First-principles data

Crystal; Case; Method; Ionization energy [eV]
Al₂BN₃; 2D sheet; DFT-PBE; 5.31